Calculated properties

Task: estimate the r2SCANh result for monoclinic ordered Ga<sub>0.6</sub>Al<sub>0.4</sub>As<sub>0.6</sub>P<sub>0.4</sub> (Cm) (shear strain of +0.75% between the [001] and [010] directions).
Answer: theoretical band gap 2.2 eV

Task: estimate the HLE17 result for trigonal Ga<sub>2</sub>ZnSiO<sub>6</sub> (P-3m1) (fixed ZnGa<sub>2</sub>GeO<sub>6</sub> cell).
Answer: theoretical band gap 1.1 eV

Task: estimate the DFT-HSE06 result for orthorhombic intermetallic ScZn<sub>2</sub>GaAl (Imm2).
Answer: theoretical band gap 0.0 eV

Task: estimate the revTPSS result for monoclinic vanadium niobium nitride (VNb<sub>2</sub>N<sub>3</sub>) (Cm).
Answer: theoretical band gap 0.0 eV